{"formula": "HfZrBi", "sg": "#107", "case": "(110) face, 5.3 Å thin film", "xc": "DFT-r2SCAN", "theoretical Eg [eV]": 0.00}
{"formula": "ScRuNiSi₂", "sg": "#119", "case": "(100) face, 9.6 Å thin film", "xc": "DFT-HSE06", "electron work function [eV]": 4.59}
{"formula": "Ba₃TiFe₂O₉", "sg": "#164", "case": "point defect Ga_Fe (site 3 of 3), substitution level 1/4", "xc": "DFT-PBEsol", "theoretical max. energy gap near EF [eV]": 0.284, "theoretical gap between the highest occupied and lowest unoccupied levels [eV]": 0.049}
{"formula": "Ca₂PtAs₂", "case": "(001) thin film, roughly 10 angstroms thick, using the ordered phase's crystallographic axes", "xc": "DFT-PBEsol", "lattice parameter along the a axis [Å]": 4.327, "length of lattice vector b [Å]": 10.55, "average nearest-neighbour interatomic distance [Å]": 2.696, "thickness excluding van der Waals radii [Å]": 7.796}